Task: estimate the r2SCAN+rVV10 result for the reaction As-Se + H2 → As-H + H-Se of one molecule with one As-Se bond in amorphous phase of As₂Se₃ (pre-reaction complex at one 2.44 Å bond chosen for a low-energy transition state, attacked As bonded to 3 Se, leaving Se bonded to 2 As, As–Se–As angle 84°) (remark: a learned potential made the glass).
Answer: QTAIM charge of the attacked As center 0.55 e, Bader charge of the leaving selenium -0.36 e, AIM charge on the attacking hydrogen atom from the reactant molecule -0.03 e and Bader effective charge of the H atom that undergoes transfer 0.00 e

Task: estimate the r2SCAN result for Cr diffusing by the vacancy mechanism in rhodium aluminide in Pm3̄m, no. 221 (substituting for Rh, as a complex with a vacant Rh site).
Answer: net atomic charge of Cr from Bader analysis, lowest-energy state 0.16 e, m_Cr, lowest-energy state 2.96 μ_B, relaxation volume Ω_rel of the lowest-energy state -2.3 Å³, minimum Cr-Al distance in the ground state 2.62 Å and minimum Cr-Rh distance in the ground state 2.93 Å

Q: What does rev-vdW-DF2 give for (CH₃)₃CN-precovered Mo(110) (1.7 (CH₃)₃CN per nm²) with adsorbed HCOO (cell cross-section 1.75 nm^2) (remark: this method missed its lab check on clean surfaces)?
A: The E_form (ref. H₂O(g), CH₄(g), H₂(g)) is -0.28 eV.

Task: estimate the LAK ΔSCF on r2SCAN geometries result for a metal with a share of the trapped electrons at interstitial H (charge -1; with two electrons trapped on metals) in amorphous phase of In-Ga-Zn-O with 1:1:2 cation stoichiometry (remark: not checked against measurements; a learned potential made the glass; without the cell's charged background, about 0.2 eV higher per unit of positive charge; most sites may ionize in a larger cell; some sites aren't minima in HSE06; most sites include a lasting rearrangement of the glass; most sites are probably less stable than at charge +1).
Answer: site-averaged In 3d CLS (29 In sites, site BE minus mean In BE in the defect-free film) -0.52 eV, lowest In 3d binding energy shift among 29 In sites with respect to the In average in the defect-free film -1.18 eV, highest indium 3d binding-energy shift among the 29 sites occupied by indium, with that element's mean in the defect-free film taken as zero 0.02 eV, In 3d BE shift vs. the defect-free film's In mean (average of the 9 sites with 3 O as bonded neighbors) -0.41 eV, In 3d BE shift vs. the defect-free film's In mean (average of the 14 sites with 4 O as bonded neighbors) -0.53 eV and In 3d BE shift vs. the defect-free film's In mean (average of the 5 sites with 5 O as bonded neighbors) -0.65 eV

Q: What does ωB97X-D3(BJ) give for the transition state of the gas-phase oxidative addition Rh(acac) + H2S → RhH(acac)(SH) (singlet path, step 2 of 2; acac: acetylacetonate)?
A: The unsigned imaginary frequency ν_i is 376 1/cm and the net charge of the first reactant fragment from Hirshfeld population analysis is 0.11 e.

Task: estimate the TASK on r2SCAN geometries result for MgZnO₂ (Pmc21) with 12.5% of the Zn sites occupied by Al (2.6×10²¹ cm⁻³) (neutral dopants arranged periodically in an ordered alloy, fixed undoped r2SCAN cell, without spin-orbit interaction) (remark: the same calculation in HSE06 missed its lab check).
Answer: optical (conductivity) effective mass of electrons in the a direction (undoped host, RBA, same carrier density) 0.585 m0, b-axis optical effective mass of the pure host with the Fermi level rigidly shifted to give the same electron density 0.621 m0 and free-carrier optical mass for light polarised along c (rigid-band host, equal electron concentration) 0.593 m0

Q: What does ωB97M-V//ωB97X-D3(BJ) give for the gas-phase dissociative ionization e⁻ + MgCp(OtBu) → Mg(OtBu) + Cp⁺ + 2 e⁻ (remark: not checked against measurements)?
A: The 0 K thermochemical threshold energy is 11.91 eV.

Q: What does r2SCAN + transition-state theory with a kT/h prefactor give for an O vacancy near the interface of Al2O3 on 4H-SiC(0001) (3.4 Å into the amorphous Al2O3 from interface 1, the Si face, (0001), of 4H-SiC against Al2O3, total charge +1, reaction: H in the O vacancy → the vacancy + H on a nearby anion) (remark: one path at one site in one model; may include a change elsewhere in the stack; more than one step, with one saddle converged; the products have a lower arrangement; not checked against measurements)?
A: The log10 k_r (s⁻¹, ZPE-corrected, T = 125 °C) is -0.3 and the log10 k_r (s⁻¹, ZPE-corrected, T = 400 °C) is 5.3.